Q: What does r²SCAN give for Ru₄RhGa₅ (No. 123)?
A: The volume is 13 Å³/atom.

Task: estimate the r²SCAN+rVV10 result for LiAsI4 (C2/c).
Answer: theoretical band gap 2.2 eV

Q: What does r²SCAN give for TiMoFe4 (F-43m)?
A: The reflectance (450 nm) is 57 %, the reflectance (550 nm) is 61 %, the reflectance (633 nm) is 61 % and the reflectance (650 nm) is 61 %.

Q: What does r²SCAN shifted to the HSE06 gap + spin-orbit coupling give for Bi₃B₇O₁₂ (No. 2)?
A: The refractive index at 589 nm (at 43° from b) is 1.49, the refractive index at 589 nm (at 36° from a) is 2.03 and the refractive index at 589 nm (at 47° from b) is 2.70.

Q: What does r²SCAN+rVV10 give for C₁₅H₁₂N₂O (No. 2)?
A: The volume is 9 Å³/atom.

Q: What does r²SCAN give for PdAu₄Sn (No. 12)?
A: The mean interband ε2 from 800 to 2500 nm is 46.

Task: estimate the r²SCAN result for NaLi₆TaO₆ (No. 166).
Answer: quadrupole coupling size (Li) 0.212 MHz, highest NQR line (Li) 0.107 MHz, field gradient Vzz (Ta) 14.1 ×10²¹ V/m², field gradient's asymmetry (Ta) 0.00, quadrupole coupling size (Ta) 1078 MHz and highest NQR line (Ta) 231 MHz

Task: estimate the r²SCAN result for CrPd4Ag (Pmmm).
Answer: mean Bader charge (Cr) 0.93 e, mean Bader charge (Pd) -0.26 e and mean Bader charge (Ag) 0.13 e

Q: What does HSE give for C₁₁H₈BrN₃O₃ (No. 4)?
A: The theoretical least direct gap is 3.20 eV and the theoretical band gap with spin-orbit coupling is 3.19 eV.

Task: estimate the r²SCAN result for Zr₂CuB₂ (No. 65).
Answer: wavelength (dip in reflectance) 520 nm and reflectance (dip in reflectance) 38 %

Q: What does r²SCAN give for La₆GaSi₂ (No. 71)?
A: The elastic constant (C44) is 27.5 GPa, the elastic constant (C55) is 22.8 GPa and the elastic constant (C66) is 18.8 GPa.

Q: What does r²SCAN give for SrPtSnSi₂ (No. 107)?
A: The wavelength (dip in reflectance) is 480 nm and the reflectance (dip in reflectance) is 47 %.

Task: estimate the r²SCAN+rVV10 result for FrBaNbS₄ (No. 11).
Answer: distance to the next valence band 0.06 eV

Task: estimate the r²SCAN+rVV10 result for La4Bi2PTe (P2/m).
Answer: bulk modulus 61 GPa

Q: What does r²SCAN+rVV10 give for YIn₂AlSe₆ (No. 15)?
A: The electron density of states mass is 0.71 m_e, the effective density of conduction states at 300 K is 1.5e+19 per cm³, the distance to the next conduction band is 0.30 eV, the hole mass is 0.78 m_e, the hole density of states mass is 0.92 m_e and the effective density of valence states at 300 K is 2.2e+19 per cm³.

Q: What does r²SCAN give for Y₃IrAl₃SnGe (No. 174)?
A: The states at the Fermi level per eV per atom of its element (Ge 4p) is 0.067.

Q: What does r²SCAN give for CaSc3Ga4 (P4/mmm)?
A: The unscreened plasma energy of free electrons is 4.20 eV, the least unscreened plasma energy over polarisations is 4.13 eV, the lowest plasmon is 13.84 eV, the sunlight absorbed by an opaque piece is 43 %, the daylight through a 10 nm film is 18 % and the width of hyperbolic range is 0.00 eV.

Task: estimate the r²SCAN + spin-orbit coupling result for Fe₅Ge (No. 164).
Answer: magnetic anisotropy constant 1.41 MJ/m³, magnetic anisotropy energy 0.13 meV per magnetic atom, magnetic anisotropy field 1.7 T, magnetic hardness parameter 0.64, bound on the energy product 871 kJ/m³ and spin magnetisation 2.09 T

Task: estimate the r²SCAN result for La2Co2Sn (Cmmm).
Answer: electrons per atom (filled shells, Sn 5s) 1.4, band centre from the Fermi level (filled shells, Sn 5s) -7.19 eV, electrons per atom (filled shells, Sn 5p) 2.9 and band centre from the Fermi level (filled shells, Sn 5p) -1.85 eV

Q: What does r²SCAN give for Ni₈RhSe₈ (No. 225)?
A: The states at the Fermi level is 0.82 per eV per atom.

Q: What does r²SCAN give for olivine-type CaYGaO₄ (No. 62)?
A: The elastic constant (C11) is 192 GPa, the elastic constant (C12) is 88.0 GPa, the elastic constant (C13) is 95.2 GPa, the elastic constant (C22) is 196 GPa, the elastic constant (C23) is 88.5 GPa and the elastic constant (C33) is 234 GPa.

Task: estimate the r²SCAN result for TaCoRuSn (No. 216).
Answer: magnetisation 0.38 T

Task: estimate the r²SCAN result for Ca3Ga2Ge2 (Immm).
Answer: states at the Fermi level 0.24 per eV per atom

Q: What does r²SCAN+rVV10 give for Cs₃RbAu₂P₂ (No. 6)?
A: The gap slope with pressure is -56.7 meV/GPa, the theoretical gap slope with log volume is 1.22 eV, the theoretical least direct gap slope with log volume is 1.11 eV and the hydrostatic bulk modulus is 21.5 GPa.

Q: What does r²SCAN+rVV10 give for C₇H₅BrO₂ (No. 15)?
A: The formation energy is -0.3 eV/atom.

Task: estimate the r²SCAN result for Ti₂Co₄GaGe (No. 166).
Answer: interband ε2 (0.5 eV) 19, interband ε2 (0.75 eV) 14, interband ε2 (1 eV) 13, interband ε2 (1.25 eV) 14, interband ε2 (1.5 eV) 9.7 and interband ε2 (2 eV) 15

Task: estimate the r²SCAN result for Mg2B (R3m).
Answer: states at the Fermi level per eV per atom of its element (B 2p) 0.23

Task: estimate the r²SCAN result for ScZr₂Ga (No. 123).
Answer: unscreened plasma energy of free electrons 3.29 eV, least unscreened plasma energy over polarisations 3.23 eV, lowest plasmon 14.63 eV, plasmonic quality −ε1/ε2 at 633 nm 0.43, sunlight absorbed by an opaque piece 38 % and daylight through a 10 nm film 25 %

Q: What does r²SCAN+rVV10 give for C₅H₁₁CuN₃O₃ (No. 2)?
A: The hole mass (at 2° from [1−10]) is 24 m_e.

Q: What does r²SCAN give for Pb₄Sn₃WO₁₃ (No. 160)?
A: The electron density of states mass is 0.35 m_e, the effective density of conduction states at 300 K is 5.1e+18 per cm³, the distance to the next conduction band is 0.99 eV, the hole mass is 2.8 m_e, the hole density of states mass is 11 m_e and the effective density of valence states at 300 K is 8.7e+20 per cm³.

Q: What does r²SCAN+U give for Ni₂Pd₃O₈ (No. 12)?
A: The formation energy is -0.8 eV/atom.

Task: estimate the r²SCAN result for Nb₄Ga₂CN (No. 164) (remark: metallic, and in good metals electrons carry most of the heat).
Answer: bulk over shear modulus 2.06, longitudinal sound speed 6.43 km/s, transverse sound speed 3.49 km/s, mean sound speed 3.89 km/s, Debye temperature 479 K and minimum lattice thermal conductivity 1.3 W/(m K)